{"compound": "bare W(110) surface relative to amorphous SiO2 with 4.1 OH nm⁻²", "system": "initial uptake of tricarbonyl(trimethylenemethane)ruthenium after the inhibitor acetylacetone (enol) (100 Pa; a layer with a one-molecule gap in each cell wherever it stays), partial pressure of the precursor: 10 Pa", "method": "transition-state theory on optB88-vdW//r²SCAN+rVV10 (no better than guessing on published processes)", "remark": "r2SCAN+rVV10 missed its lab check on sticking probabilities; first steps on ideal surfaces, not a film's selectivity; one patch of a glass that a learned potential made; the limits are for a further step that takes 1 s or no time; the reference surface relaxed to a lower form; the slab has a lower form; this approach missed its lab check on selectivity; uptake on W(110) may be too high", "lower limit of log10 of the uptake-rate ratio W(110)/SiO2 at 250 °C": 4.7, "lower limit of log10 of the uptake-rate ratio W(110)/SiO2 at 350 °C": 4.8, "upper limit of the log10 uptake-rate ratio W(110)/SiO2 at 250 °C": 6.9, "upper limit of the log10 uptake-rate ratio W(110)/SiO2 at 350 °C": 8.7}
{"compound": "gaseous Ir(acac)(C4H6)", "system": "name: (acetylacetonato)(butadiene)iridium", "method": "ωB97M-V without VV10//ωB97X-D3(BJ)", "remark": "not checked against measurements", "static isotropic electronic polarizability α_iso [Å³]": 23.0}
{"compound": "reaction Ta(N(CH3)2)3(NH)* + H* → Ta(N(CH3)2)2(NH)* + HN(CH3)2* on N-terminated ε-TaN(10-11)", "method": "optB88-vdW//rev-vdW-DF2", "remark": "the same calculation in rev-vdW-DF2 missed its lab check; the saddle is only one stage's, and another may be higher; a much lower path may exist; DFT didn't follow the whole path", "energy barrier measured from the isolated adsorbed reactants [eV]": 2.05}
{"compound": "gas-phase reaction Sn(NEt2)4 + H2S → Sn(NEt2)3(SH) + HNEt2", "method": "ωB97M-V//PBE0-D3(BJ)", "remark": "not checked against measurements; the reactants first form a complex; the barrier from the reactants' complex may be much higher", "single-step enthalpy of the transition state relative to separated reactants at 298 K [kJ/mol]": -0.7, "one-step free-energy barrier at T = 298 K and p = 1 bar, measured from the isolated reactants [kJ/mol]": 47, "one-step free-energy barrier at T = 500 K and p = 1 bar, measured from the isolated reactants [kJ/mol]": 80, "one-step free-energy barrier at T = 700 K and p = 1 bar, measured from the isolated reactants [kJ/mol]": 112}
{"compound": "tetragonal yttrium cobalt boride YCo2B2", "space_group": "No. 139", "system": "relaxed using the r2SCAN functional", "method": "DFT (PBEsol)", "average Fermi velocity [×10⁵ m/s]": 5.33}
{"compound": "clean Si(100)-p(2×2) with buckled dimers", "system": "O atom (bonded to S, and to Si of the surface; one of 2 alike) of intact adsorbed SO2, adsorbed at a surface density of 0.85 × 10¹⁴ per cm²", "method": "r²SCAN ΔSCF on r²SCAN+rVV10 geometries", "remark": "not checked against measurements", "chemical shift ΔEb of the oxygen 1s binding energy relative to oxygen bonded to sulfur in SO2 vapour [eV]": -3.08, "O 1s XPS shift due to initial-state effects, relative to S-bound O in SO2 vapor [eV]": -0.25, "O 1s final-state shift (screening part only) vs. S-bonded O in SO2(g) [eV]": -2.83}
{"compound": "HfF4 in amorphous form", "system": "reaction Hf(CH3)4* → Hf vacancy + Hf(CH3)4(g) at a top Hf atom (originally bonded to 6 F), 1.39 nm² supercell", "method": "ωB97M-V//r²SCAN+rVV10", "remark": "not checked against measurements; one site of one small amorphous model", "energy to desorb the etch product [eV]": 1.99}
{"compound": "TiN (100), bare", "system": "reaction MoO2Cl2 → MoO2Cl* + Cl* at a full inhibitor layer of HCOOH (bound by HCOOH → CHO2* + ½ H2; 5.6 per nm²), less one molecule per cell,, surface cell area 1.78 nm²", "method": "optB88-vdW//r²SCAN+rVV10", "remark": "not checked against measurements; from a constrained structure, not a true saddle", "transition-state energy referenced to the reactants at infinite separation [eV]": -1.94, "barrier height measured from the adsorbed state [eV]": -0.02, "ETS(inhibited) − ETS(uninhibited), each at its best site [eV]": 1.54}
{"compound": "aqueous-phase reaction between HCl and Si(OH)3(OHfF3) forming Si(OH)4 and HfF3Cl", "system": "non-ionized species at 1 mol·L⁻¹ in pure water, solvent not modeled explicitly", "method": "ωB97M-V/SMD//B3LYP-D4", "remark": "checked against only a few measurements", "reaction free energy at 25 °C [kJ/mol]": -8.5, "electronic energy of reaction [kJ/mol]": -3.5}
{"compound": "CNH* → NH* + C* on Si-terminated tetragonal WSi2(112)", "method": "rev-vdW-DF2", "remark": "the surface itself rearranges; the barrier may be too low, as DFT didn't follow the whole path", "d(C–N) at the transition state for the bond being cleaved [Å]": 2.16, "rigid-slab imaginary frequency at the first-order saddle point, given as a positive number [cm^-1]": 199, "transition-state net Bader charge of the adsorbate [e]": -2.83, "ZPE correction to Ea,fwd [eV]": -0.09}
{"compound": "gaseous ZrF4(NCMe)", "system": "name: (acetonitrile)tetrafluorozirconium", "method": "ωB97M-V//ωB97X-D3(BJ)", "remark": "not checked against measurements", "AIE (cation rearranges) [eV]": 11.03, "adiabatic electron affinity [eV]": 0.64, "vertical detachment energy (VDE) of the anion [eV]": 2.39}
{"compound": "a-Ga-Zn-O (Ga:Zn = 1:2) containing an O_i defect", "system": "incorporated as peroxide when the defect charge is 0, one O forming bonds of 1.92 and 2.08 Å to Zn, the other of 1.88 Å to Ga and 2.03 Å to Zn", "method": "hybrid DFT (HSE06)", "remark": "a learned potential made the glass; not checked against measurements, and a related check on crystals missed; a single hole may be bound too weakly; one site in one model; includes a lasting rearrangement of the glass", "effective electron correlation energy (U) [eV]": -0.31}
{"compound": "cubic C (carbon)", "space_group": "No. 227", "system": "substitutional F impurity (F_C), defect charge +2, electron spin 1/2, point symmetry close to C_3v", "method": "hybrid DFT (HSE06)", "spin population summed over all C atoms [electrons]": 0.94, "spin population summed over all F atoms [electrons]": 0.06}
{"compound": "a-SiO2 with an OH site density of 4.1 sites/nm²", "system": "tetrakis(dimethylamido)molybdenum adsorbed on a full inhibitor layer of acetic acid (bound by AcOH + OH* → C2H3O2* + H2O; 3.4 per nm²), A = 1.45 nm², P = 10 Pa", "method": "transition-state theory on rev-vdW-DF2//r²SCAN+rVV10", "remark": "not checked against measurements; one patch of a glass that a learned potential made; the slab has a lower form; with estimated vibrations", "base-10 logarithm of the equilibrium fractional coverage of the intact adsorbate at 250 °C, without reactions": -12.9}
{"compound": "gaseous SnCl3(PMe3)", "system": "name: trichloro(trimethylphosphine)tin", "method": "ωB97M-V//ωB97X-D3(BJ)", "remark": "not checked against measurements", "adiabatic ionization energy [eV]": 6.25}
{"compound": "(2×2)-O_fcc/Ir(111) at θ_O = 0.25", "system": "surface O atom (bonded to N of the adsorbate; 1.9 Å above the adsorbate-free surface's top heavy atom) beside reacted NF3 (split into NO (with O from the slab, with no bond to the surface) and 3 × F (on Ir)), adsorbed at a surface density of 0.98 × 10¹⁴ per cm²", "method": "r²SCAN on r²SCAN+rVV10 geometries", "remark": "other products may be lower", "Bader effective charge of oxygen in the ground state [e]": -0.56, "O Bader charge (core-hole state, incl. hole charge) [e]": -0.47}
{"compound": "otherwise H-terminated 4H-SiC(000-1) with bilayer steps", "system": "reaction SiCl2(g) + CH3* → CH2(SiHCl2)* (insertion in a surface bond) at a surface Si atom at a step's edge, Si-H at a neighbouring site, 2.62 nm² periodic surface cell", "method": "r²SCAN+rVV10", "remark": "not checked against measurements", "ΔE‡ (from the adsorbed state) [eV]": 2.04, "apparent barrier referenced to separated reactants [eV]": 1.33, "reverse reaction barrier [eV]": 3.29, "overall activation energy, largest rise from any state to a later one [eV]": 2.04}
{"compound": "bare C54-TiSi2(001) slab", "system": "reaction Mo(cht)(CO)3 → C10H7MoO3* + H* (by C-H scission; Mo(cht)(CO)3 = tricarbonyl(cycloheptatriene)molybdenum), surface cell area 1.57 nm²", "method": "optB88-vdW//r²SCAN+rVV10", "remark": "r2SCAN+rVV10 missed its lab check on barriers; a lower path may exist; other bonds change too; the slab has a lower form", "transition-state energy referenced to the reactants at infinite separation [eV]": -1.73, "highest barrier measured from an on-path minimum [eV]": 1.18}
{"compound": "gaseous Ta(O)H(OiPr)2", "system": "name: hydridodiisopropoxooxotantalum", "method": "ωB97M-V//ωB97X-D3(BJ)", "remark": "the ion is at best metastable", "Ta(5d) character of the attached electron's orbital at the anion's equilibrium geometry [%]": 71, "O(2p) character of the attached electron's orbital at the anion's equilibrium geometry [%]": 12, "Ta(6s) character of the attached electron's orbital at the anion's equilibrium geometry [%]": 9, "share of the attached electron's orbital in the relaxed anion not accounted for by the isolated atoms' occupied shells [%]": 5, "RMS radius of the excess-electron orbital in the relaxed anion [Å]": 1.7}
{"compound": "amorphous form of InGaZnO4", "system": "O atom (bonded to 1 In, 1 Ga and 1 Zn; 3.55 Å from the defect) at an O vacancy holding one H (charge -1; as H on metal; the missing O was bonded to 1 In, 1 Ga and 2 Zn; nearest metals Zn at 1.9 Å, Zn at 2.1 Å, In at 2.7 Å, Ga at 2.7 Å and Zn at 3.1 Å)", "method": "HSE06 on r²SCAN geometries", "remark": "such values missed their lab check; a learned potential made the glass; metals trap two of the electrons, and in HSE06 such forms are almost never as stable as charge +1; the sign means little, as η is near 1", "oxygen-17 quadrupolar coupling C_Q [MHz]": -4.82}
{"compound": "transition state 2 for aqueous-phase rupture of the Ge–Si bond by H₂O in a Ge(SiH3)(OH)2-SiH3 cluster representing SiGe", "system": "3 further explicit waters, in pure water, associative path; at this point: Ge-Si breaks", "method": "B3LYP-D4/C-PCM", "r(Ge–Si_leaving) [Å]": 3.405, "magnitude of the unstable-mode frequency [cm^-1]": 98}
{"compound": "gas-phase reaction HN(CH3)2 + cyclo[OSiH2OSiH2OSiH2] → CH3N(CH3)SiH2OSiH2OSiH2OH", "system": "second reactant: a molecular model of a siloxane ring of three Si; surface modeled: silica", "method": "transition-state theory with Eckart tunneling on ωB97M-V//ωB97X-D3(BJ)", "remark": "not checked against measurements", "log10 of the fraction of collisions leading to reaction at 100 °C (high-pressure limit)": -16.9, "log10 of the fraction of collisions leading to reaction at 200 °C (high-pressure limit)": -14.4, "log10 of the fraction of collisions leading to reaction at 300 °C (high-pressure limit)": -12.7, "log10 of the fraction of collisions leading to reaction at 400 °C (high-pressure limit)": -11.6}
{"compound": "initially bare Cu(110), after adsorbing 22.3 F per nm²", "system": "removal of one surface atom as Cu(g), 0.72 nm² cell", "method": "rev-vdW-DF2//r²SCAN+rVV10", "remark": "not checked against measurements; a rebuilt layer, which a real surface needn't reach; an upper bound", "energy of removal at the most favourable site found, using surface ligands where any are needed [eV]": 3.64}
{"compound": "gas-phase ion-pair formation e⁻ + Co(allyl)(CO) → Co(allyl)⁻ + CO⁺ + e⁻", "method": "CCSD(T)//ωB97X-D3(BJ)", "remark": "not checked against measurements; a ground state's spin is unsure", "0 K thermochemical limit for the reaction [eV]": 15.23}